gaseous WO2I2, name: diiododioxotungsten; r2SCAN-D4//ωB97X-D3(BJ) (remark: not checked against measurements; probably a little low, as the bonds to iodine come out too short); vertical electron affinity 1.82 eV; anion vertical detachment energy 2.64 eV
GaN (space group P63mc), S on N's site at the threading screw (c-type) dislocation, Burgers vector [0001], line along [0001], lowest core structure found, one defect per 10.4 Å of line; DFT (r2SCAN) (remark: this method missed its lab check in Si); binding energy to the dislocation (positive if they attract, charge +1) 1.81 eV
free pair of neutral sulfur and tellurium atoms, lowest electronic state found, the interaction energy over the bare nuclei's repulsion; scalar-relativistic r2SCAN (remark: not checked against measurements); screening function (2.2 Å apart) -0.000703
wurtzite ZnO (space group P63mc), F_i; r2SCAN with HSE06 band edges + a polaron self-interaction correction (remark: a lower state may be missing; such peaks were too low in GaN); emission peak if radiative (electron capture at charge 0) 0.64 eV
the gas-phase reaction Hf(CH3O)(MeCp)2(CH3) + Si(OH)(NH2)3 → Hf(OSi(NH2)3)(MeCp)2(CH3) + CH3OH, second reactant: a molecular model of a silanol on nitride; surface modeled: silicon nitride; transition-state theory with Eckart tunneling on PW6B95-D3(BJ)//ωB97X-D3(BJ) (remark: not checked against measurements; overstated, as the saddle lies below the reactants); log10 of the rate constant in cm³ molecule⁻¹ s⁻¹ (100 °C, high-pressure limit) -16.2; log10 of the rate constant in cm³ molecule⁻¹ s⁻¹ (200 °C, high-pressure limit) -16.5; log10 of the rate constant in cm³ molecule⁻¹ s⁻¹ (300 °C, high-pressure limit) -16.6; log10 of the rate constant in cm³ molecule⁻¹ s⁻¹ (400 °C, high-pressure limit) -16.7
C2H5SH(ads) on clean W(110), coverage 0.88 per nm², intact; vdW-DF2 (remark: the same calculation in r2SCAN+rVV10 missed its lab check; at best metastable, as a reacted form is lower in r2SCAN+rVV10); adsorption energy (negative if bound) -1.02 eV
Si nitride Si-N bond cleavage by H2F3⁻ (Si(NH2)3-NHSiH3 cluster, aqueous phase), 3 further explicit waters, etchant at 1 mol/L, associative path; ωB97M-V/C-PCM//B3LYP-D4 (remark: this method missed its lab check; the change with temperature is unreliable; probably overstates the barrier, as another protonated group would leave first; ωB97M-V's Si-N barriers are far below those from measured etch rates); log10 of the Eyring rate per bond in s⁻¹ (80 °C, 1 mol/L of etchant) 6.4
ethylcyclopentadienyl adsorbates on ruthenium (10-15), 1.69 nm² cell; optB88-vdW//rev-vdW-DF2 (remark: not checked against measurements); mean formation energy per adsorbate (0.6 per nm², against CH4(g) and H2(g)) 4.37 eV; mean formation energy per adsorbate (1.2 per nm², against CH4(g) and H2(g)) 4.42 eV; mean formation energy per adsorbate (1.8 per nm², against CH4(g) and H2(g)) 4.44 eV; mean formation energy per adsorbate (2.4 per nm², against CH4(g) and H2(g)) 4.47 eV; mean formation energy per adsorbate (3.0 per nm², against CH4(g) and H2(g)) 4.94 eV; mean formation energy per adsorbate (4.1 per nm², against CH4(g) and H2(g)) 5.63 eV
freestanding Hf0.5Zr0.5O2 membrane with (100) faces and 2 cation layers, derived from the polar oIII polymorph (Pca2_1), polar axis c, Hf and Zr in alternate planes, with 2 H2O taken up on each face per 26 Å² cell; HSE06 on r2SCAN+rVV10 geometries (remark: the same calculation in r2SCAN+rVV10 missed its lab check); surface energy (mean of both faces, relative to the crystal and free H2O at 0 K) 0.01 J/m2
reaction Ni(tmeda)* → Ni* + tmeda* on Ni/Si-terminated NiSi(111), tmeda: tetramethylethylenediamine; rev-vdW-DF2 (remark: this method puts whole depositions too far uphill); reaction energy (each species adsorbed separately) 0.44 eV
HfAu (space group P4/nmm), r2SCAN structure; LAK; mean Fermi velocity 6.27 ×10⁵ m/s
gaseous SnCl4(thf), name: tetrachloro(tetrahydrofuran)tin; ωB97M-V//ωB97X-D3(BJ); change in the cation's energy on relaxing from the neutral's geometry (the cation is in loosely held pieces) -1.33 eV; change in the anion's energy on relaxing from the neutral's geometry (the anion is in loosely held pieces) -1.26 eV
diamond cubic Si, O_i–C_i pair, charge +1, spin 1/2, about Cs symmetry, nucleus: Si with 4 Si at 2.33 to 2.36 Å, 5.15 Å from the atom with the most spin, mean of 2 alike; hybrid DFT (HSE06) (remark: sensitive to the k-mesh; the isotropic part lacks core polarization); isotropic ²⁹Si hyperfine coupling a -12.3 MHz; axial ²⁹Si hyperfine coupling b (A∥ = a + 2b) -1.98 MHz
amorphous SiO2 with 4.1 OH/nm², reaction O-H* + O-SiH2(NEt2)* → (O)2SiH2* + HNEt2 (later ligand exchange; following O-H* + SiH2(NEt2)2 → O-SiH2(NEt2)* + HNEt2; the grafted Si is bonded to one O of the surface), 1.45 nm² cell; transition-state theory on ωB97M-V//r2SCAN+rVV10 with a CCSD(T) cluster correction (remark: r2SCAN+rVV10 missed its lab check on barriers; may be largely strain; one patch of a glass that a learned potential made); log10 of the rate constant of crossing the barrier in s⁻¹ (100 °C) 4.5; log10 of the rate constant of crossing the barrier in s⁻¹ (200 °C) 6.2; log10 of the rate constant of crossing the barrier in s⁻¹ (300 °C) 7.2; log10 of the rate constant of crossing the barrier in s⁻¹ (400 °C) 8.0
Si0.75Ge0.25(001) channel strained to Si with HfO2/SiO2 as gate dielectric, O atom (bonded to 1 Si at 1.66 Å and 1 P at 1.66 Å with an angle of 152°; bonded to the added P; 0.1 Å into the Si0.75Ge0.25 from the Si0.75Ge0.25/SiO2 interface at the channel's upper face) at a Si dangling bond (backed by one Ge, one O and one Si) with P in place of the Si (charge 0; 0.5 Å into the Si0.75Ge0.25 from the Si0.75Ge0.25/SiO2 interface at the channel's upper face) in a stack; PBEsol ΔSCF on HSE06 geometries (remark: atoms' shifts narrowly missed their lab check; one small model of the interface; the alloy is an ordered stand-in; includes this model's interface dipole); core-level O 1s binding-energy shift (relative to the mean line inside the amorphous SiO2 on the channel's upper face without the defect) -0.88 eV; initial-state part of the O 1s shift (relative to the mean line inside the amorphous SiO2 on the channel's upper face without the defect) 0.39 eV; final-state (screening) part of the O 1s shift (relative to the mean line inside the amorphous SiO2 on the channel's upper face without the defect) -1.27 eV
gaseous BBr3(SMe2); PBE0-D3(BJ); B-Br distance (centre to ligand) 1.989 Å; B-S distance (centre to ligand) 1.964 Å; intrinsic atomic orbital charge on the central B -0.17 e; Bader charge on the central B 1.51 e